Computed values

At the ωB97X-D3(BJ) level, gaseous Rh(C4H6)⁺ (singlet, cation of: (butadiene)rhodium) shows a Hirshfeld atomic charge of Rh of 0.62 e and a Hirshfeld charge on the butadiene ligand of 0.38 e. According to ωB97X-D3(BJ), gaseous Rh(NH2)(OAc)2⁻ (doublet, rearranged, anion of: bis(acetato)(amido)rhodium) has a Hirshfeld atomic charge of Rh of 0.32 e and an unpaired spin population on rhodium from Hirshfeld analysis of 0.77. According to ωB97X-D3(BJ), gaseous RhFCl2⁺ (quartet, cation of: dichlorofluororhodium) (remark: a ground state's spin is unsure) has a Hirshfeld atomic charge of Rh of 0.81 e, a Hirshfeld atomic charge of F of -0.15 e, an algebraically smallest Hirshfeld charge of an individual chlorine atom of 0.12 e, a most positive Hirshfeld charge on a single Cl atom of 0.21 e, an unpaired spin population on rhodium from Hirshfeld analysis of 1.74 and an unpaired spin population on fluorine from Hirshfeld analysis of 0.28. At the ωB97X-D3(BJ) level, gaseous Rh(chd)⁻ (triplet, anion of: (1,3-cyclohexadiene)rhodium) shows a Hirshfeld atomic charge of Rh of -0.34 e, a Hirshfeld charge on the 1,3-cyclohexadiene ligand of -0.66 e, an unpaired spin population on rhodium from Hirshfeld analysis of 1.75 and a Hirshfeld spin population on the 1,3-cyclohexadiene ligand of 0.25. At the ωB97X-D3(BJ) level, gaseous RhCp(N2)⁺ (doublet, cation of: (cyclopentadienyl)(dinitrogen)rhodium) shows a Hirshfeld atomic charge of Rh of 0.49 e, a Hirshfeld charge on the Cp ligand of 0.37 e, a Hirshfeld charge on the dinitrogen ligand of 0.14 e, an unpaired spin population on rhodium from Hirshfeld analysis of 0.69, a Hirshfeld spin density on the cyclopentadienyl ligand of 0.27 and a Hirshfeld spin population on the dinitrogen ligand of 0.04. At the ωB97X-D3(BJ) level, gaseous Rh(NMe2)3⁺ (doublet, cation of: tris(dimethylamido)rhodium) (remark: a structure keeps a stray imaginary mode) shows a Hirshfeld atomic charge of Rh of 0.68 e, a Hirshfeld charge per dimethylamido ligand of 0.10 e, an unpaired spin population on rhodium from Hirshfeld analysis of 0.88 and an integrated Hirshfeld spin density on each dimethylamido ligand of 0.04. According to ωB97X-D3(BJ), gaseous Rh(acac)(C4H6)⁺ (doublet, cation of: (acetylacetonato)(butadiene)rhodium) has a Hirshfeld atomic charge of Rh of 0.61 e, a sum of Hirshfeld atomic charges over the acetylacetonate ligand of -0.02 e, a Hirshfeld charge on the butadiene ligand of 0.40 e, an unpaired spin population on rhodium from Hirshfeld analysis of 0.96, a Hirshfeld spin population on the acetylacetonato ligand of 0.04 and a Hirshfeld spin population on the butadiene ligand of 0.00. At the ωB97X-D3(BJ) level, gaseous RhF(OH)⁺ (triplet, cation of: fluoro(hydroxo)rhodium) shows a Hirshfeld atomic charge of Rh of 1.09 e, a Hirshfeld atomic charge of F of -0.15 e, a charge on the hydroxy group from Hirshfeld population analysis of 0.06 e, an unpaired spin population on rhodium from Hirshfeld analysis of 1.28, an unpaired spin population on fluorine from Hirshfeld analysis of 0.26 and an unpaired spin population on the hydroxyl ligand from Hirshfeld analysis of 0.46. According to ωB97X-D3(BJ), gaseous RhI3⁻ (quartet, anion of: rhodium triiodide) (remark: a ground state's spin is unsure) has a Hirshfeld atomic charge of Rh of 0.22 e, a per-atom I Hirshfeld charge of -0.41 e, an unpaired spin population on rhodium from Hirshfeld analysis of 2.24 and a Hirshfeld spin on each I of 0.25. At the ωB97X-D3(BJ) level, gaseous Rh(CO)(NO)⁻ (doublet, anion of: carbonyl(nitrosyl)rhodium) shows a Hirshfeld atomic charge of Rh of -0.16 e, a net Hirshfeld charge on coordinated CO of -0.39 e, a Hirshfeld charge on the nitrosyl ligand of -0.45 e, an unpaired spin population on rhodium from Hirshfeld analysis of -0.28, an integrated spin density on the CO ligand (Hirshfeld partitioning) of 0.10 and a Hirshfeld spin population on the nitrosyl ligand of 1.18. At the ωB97X-D3(BJ) level, gaseous RhH2F⁻ (doublet, anion of: fluorodihydridorhodium) shows a Hirshfeld atomic charge of Rh of -0.10 e, a per-atom H Hirshfeld charge of -0.18 e, a Hirshfeld atomic charge of F of -0.55 e, an unpaired spin population on rhodium from Hirshfeld analysis of 1.00, a Hirshfeld spin on each H of 0.00 and an unpaired spin population on fluorine from Hirshfeld analysis of 0.01. According to ωB97X-D3(BJ), gaseous RhCp⁺ (doublet, cation of: (cyclopentadienyl)rhodium) has a Hirshfeld atomic charge of Rh of 0.63 e, a Hirshfeld charge on the Cp ligand of 0.37 e, an unpaired spin population on rhodium from Hirshfeld analysis of 0.76 and a Hirshfeld spin density on the cyclopentadienyl ligand of 0.24. According to ωB97X-D3(BJ), gaseous Rh(C5Me5)(CO)⁻ (doublet, anion of: carbonyl(pentamethylcyclopentadienyl)rhodium) has a Hirshfeld atomic charge of Rh of 0.05 e, a Hirshfeld charge on the pentamethylcyclopentadienyl ligand of -0.63 e, a net Hirshfeld charge on coordinated CO of -0.42 e, an unpaired spin population on rhodium from Hirshfeld analysis of 0.72, a Hirshfeld spin population on the pentamethylcyclopentadienyl ligand of 0.16 and an integrated spin density on the CO ligand (Hirshfeld partitioning) of 0.12. At the ωB97X-D3(BJ) level, gaseous Rh(allyl)3 (name: tris(allyl)rhodium) shows a Hirshfeld atomic charge of Rh of 0.39 e, a least positive Hirshfeld charge on one allyl ligand of -0.14 e and a most positive Hirshfeld charge on one allyl ligand of -0.11 e. At the ωB97X-D3(BJ) level, gaseous RhH (name: rhodium monohydride) shows a Hirshfeld atomic charge of Rh of 0.14 e, a Hirshfeld atomic charge of H of -0.14 e, an unpaired spin population on rhodium from Hirshfeld analysis of 1.96 and an unpaired spin population on hydrogen from Hirshfeld analysis of 0.04. At the ωB97X-D3(BJ) level, gaseous Rh(MeCp)2⁻ (triplet, anion of: bis(methylcyclopentadienyl)rhodium) (remark: a ground state's spin is unsure) shows a Hirshfeld atomic charge of Rh of 0.28 e, a Hirshfeld charge on each methylcyclopentadienyl ligand of -0.64 e, an unpaired spin population on rhodium from Hirshfeld analysis of 1.45 and a Hirshfeld spin population on each methylcyclopentadienyl ligand of 0.28. According to ωB97X-D3(BJ), gaseous Rh(C2H4)⁺ (triplet, cation of: (ethylene)rhodium) has a Hirshfeld atomic charge of Rh of 0.76 e, a Hirshfeld charge on the C2H4 ligand of 0.24 e, an unpaired spin population on rhodium from Hirshfeld analysis of 1.92 and a Hirshfeld spin population on the ethylene ligand of 0.07. According to ωB97X-D3(BJ), gaseous Rh(O2CH)3⁺ (doublet, cation of: tris(formato)rhodium) has a Hirshfeld atomic charge of Rh of 0.86 e, a Hirshfeld charge on each formato ligand of 0.05 e, an unpaired spin population on rhodium from Hirshfeld analysis of 0.82 and a Hirshfeld spin population on each formato ligand of 0.06. According to ωB97X-D3(BJ), gaseous Rh(hfac)(cod)⁻ (doublet, anion of: (1,5-cyclooctadiene)(hexafluoroacetylacetonato)rhodium) has a Hirshfeld atomic charge of Rh of 0.45 e, a Hirshfeld charge on the hexafluoroacetylacetonato ligand of -1.1 e, a Hirshfeld charge on the 1,5-cyclooctadiene ligand of -0.34 e, an unpaired spin population on rhodium from Hirshfeld analysis of 0.01, a Hirshfeld spin population on the hexafluoroacetylacetonato ligand of 0.98 and a Hirshfeld spin population on the 1,5-cyclooctadiene ligand of 0.01. At the ωB97X-D3(BJ) level, gaseous RhCp(C2Me2)(CO) (name: (2-butyne)(carbonyl)(cyclopentadienyl)rhodium) shows a Hirshfeld atomic charge of Rh of 0.28 e, a Hirshfeld charge on the Cp ligand of -0.13 e, a Hirshfeld charge on the 2-butyne ligand of -0.05 e and a net Hirshfeld charge on coordinated CO of -0.10 e. According to ωB97X-D3(BJ), gaseous RhBr(CO)2 (name: bromodicarbonylrhodium) has a Hirshfeld atomic charge of Rh of 0.27 e, a Hirshfeld atomic charge of Br of -0.29 e, a lowest Hirshfeld charge on any carbonyl ligand of -0.01 e and a maximum Hirshfeld partial charge among the CO ligands of 0.02 e. At the ωB97X-D3(BJ) level, gaseous RhH⁻ (doublet, anion of: rhodium monohydride) shows a Hirshfeld atomic charge of Rh of -0.78 e, a Hirshfeld atomic charge of H of -0.22 e, an unpaired spin population on rhodium from Hirshfeld analysis of 1.00 and an unpaired spin population on hydrogen from Hirshfeld analysis of 0.00. According to ωB97X-D3(BJ), gaseous RhF4⁻ (triplet, anion of: rhodium tetrafluoride) has a Hirshfeld atomic charge of Rh of 0.55 e, a per-atom F Hirshfeld charge of -0.39 e, an unpaired spin population on rhodium from Hirshfeld analysis of 1.65 and a Hirshfeld spin on each F of 0.09. At the ωB97X-D3(BJ) level, gaseous RhCl(CO)2⁻ (doublet, anion of: dicarbonylchlororhodium) shows a Hirshfeld atomic charge of Rh of 0.04 e, a Hirshfeld atomic charge of Cl of -0.52 e, a q$_{Hirshfeld}$ per CO ligand of -0.25 e, an unpaired spin population on rhodium from Hirshfeld analysis of 0.62, an unpaired spin population on chlorine from Hirshfeld analysis of 0.07 and a ρ$_{spin}$ per CO ligand (Hirshfeld) of 0.15. According to ωB97X-D3(BJ), gaseous RhCl2(NH2) (name: amidodichlororhodium) (remark: a ground state's spin is unsure) has a Hirshfeld atomic charge of Rh of 0.36 e, a per-atom Cl Hirshfeld charge of -0.22 e and a net Hirshfeld charge on the amido (NH2) group of 0.08 e. At the ωB97X-D3(BJ) level, gaseous Rh(SiH3)(CO)⁺ (doublet, cation of: carbonyl(silyl)rhodium) shows a Hirshfeld atomic charge of Rh of 0.48 e, a Hirshfeld (stockholder) charge q on the silyl ligand of 0.38 e, a net Hirshfeld charge on coordinated CO of 0.14 e, an unpaired spin population on rhodium from Hirshfeld analysis of 0.98, a sum of Hirshfeld atomic spin populations over the silyl ligand of 0.00 and an integrated spin density on the CO ligand (Hirshfeld partitioning) of 0.02. According to ωB97X-D3(BJ), gaseous RhF(CO)3⁻ (doublet, anion of: tricarbonylfluororhodium) has a Hirshfeld atomic charge of Rh of 0.11 e, a Hirshfeld atomic charge of F of -0.50 e, a lowest Hirshfeld charge on any carbonyl ligand of -0.25 e, a maximum Hirshfeld partial charge among the CO ligands of -0.18 e, an unpaired spin population on rhodium from Hirshfeld analysis of 0.39 and an unpaired spin population on fluorine from Hirshfeld analysis of 0.06. At the ωB97X-D3(BJ) level, gaseous Rh(NH2)(chd) (name: amido(1,3-cyclohexadiene)rhodium) shows a Hirshfeld atomic charge of Rh of 0.31 e, a net Hirshfeld charge on the amido (NH2) group of -0.22 e and a Hirshfeld charge on the 1,3-cyclohexadiene ligand of -0.09 e. According to ωB97X-D3(BJ), gaseous RhO2 (name: rhodium dioxide) has a Hirshfeld atomic charge of Rh of 0.61 e, a per-atom O Hirshfeld charge of -0.31 e, an unpaired spin population on rhodium from Hirshfeld analysis of 0.84, a lowest Hirshfeld spin population (N$_α$ − N$_β$) on one O atom of -0.07 and a max. Hirshfeld spin on any one O atom of 0.22. According to ωB97X-D3(BJ), gaseous RhO2⁻ (singlet, anion of: rhodium dioxide) has a Hirshfeld atomic charge of Rh of -0.01 e and a per-atom O Hirshfeld charge of -0.49 e. According to ωB97X-D3(BJ), gaseous Rh(Me-amd)(C2H4) (name: (N,N'-dimethylacetamidinato)(ethylene)rhodium) has a Hirshfeld atomic charge of Rh of 0.28 e, a Hirshfeld charge on the N,N'-dimethylacetamidinato ligand of -0.11 e and a Hirshfeld charge on the C2H4 ligand of -0.16 e. According to ωB97X-D3(BJ), gaseous Rh(NO)⁺ (doublet, cation of: nitrosylrhodium) has a Hirshfeld atomic charge of Rh of 0.70 e, a Hirshfeld charge on the nitrosyl ligand of 0.30 e, an unpaired spin population on rhodium from Hirshfeld analysis of 1.09 and a Hirshfeld spin population on the nitrosyl ligand of -0.09.